According to HSE06@PBE, CaCN2 (calcium cyanamide) (No. 166) (under 20 GPa pressure) has a calculated direct band gap of 5.344 eV.

According to GW (G₀W₀@PBE), 2H-silicon carbide (No. 186) has a calculated direct band gap of 4.988 eV. Measurements on SiC (3C, F-43m) find a smallest direct gap of 6.0 eV (298 K).